Computed values

We ran optB88-vdW//rev-vdW-DF2 on the reaction NH3* → NH2* + H* on Mo(110) precovered with 1.1 PhMe per nm² (1.75 nm² cell) (remark: the same calculation in rev-vdW-DF2 missed its lab check on clean surfaces' barriers; any barrier to entering the layer is left out) and found that its TS energy vs. gas-phase reactant is -0.22 eV.
We ran RPBE//rev-vdW-DF2 on the surface reaction Ir(CH₂CHCH₂)(CO)₃_ads → Ir(CH₂CCH₂)(CO)₃_ads + H_ads on Ir(211) with 2.2 × 10¹⁴ cm⁻² of preadsorbed CH₂CHCH₂ (1.82 nm² surface supercell) and found that its TS energy vs. gas-phase reactant is 0.13 eV and its ΔE_TS relative to the clean surface (gas-phase reference for both) is 1.80 eV.
We ran RPBE//rev-vdW-DF2 on the reaction Ru(CH2CHCHCH2)(PhEt)* → Ru(cyclo[C(CHCH3)CHCHCHCHCH])(CH2CHCHCH2)* + H* on Ru(0001) precovered with 7.5 NH per nm² (1.59 nm² cell, PhEt: ethylbenzene) (remark: the layer has a lower arrangement that the search missed) and found that its TS energy vs. gas-phase reactant is 2.73 eV and its ΔE_TS relative to the clean surface (gas-phase reference for both) is 2.58 eV.
When the decomposition of surface-bound Si₂H₆ to surface-bound SiH₃SiH₂ and H on Rh(111) with 11.9 coadsorbed F atoms per nm² (1.01 nm² surface supercell) is calculated with optB88-vdW//rev-vdW-DF2 (remark: the same calculation in rev-vdW-DF2 missed its lab check on clean surfaces' barriers; the saddle has no imaginary mode on a rigid slab; a reactant or product has no intact minimum), the TS energy vs. gas-phase reactant is -0.77 eV.